Calculated properties

When GaPSSe3 [P1] (+1.5% biaxial strain in the (001) plane) is calculated with DFT (r2SCAN), the static relative permittivity is 8.6.

We ran DFT (r2SCAN) on tetragonal potassium azide (-1% uniaxial strain along [100]) and found that its static relative permittivity is 5.2. When unstrained KN3 (I4/mcm) is measured, the static permittivity is 6.9.

When trigonal MgTlBiCl<sub>6</sub> [P312] is calculated with DFT-PBEsol, the static relative permittivity is 10.5.

We ran r2SCAN+D3(BJ)-ATM on orthorhombic Hf<sub>2</sub>SnTiO<sub>8</sub> [Cmm2] and found that its static relative permittivity is 37.0.